Computed values

Formula; Space group; Case; Theory; d(C–P) in the lowest-energy structure found [angstrom]
copper; Fm-3m, #225; C_i–P_Cu defect pair, periodic simulation cell of 108 sites; DFT (r2SCAN); 1.75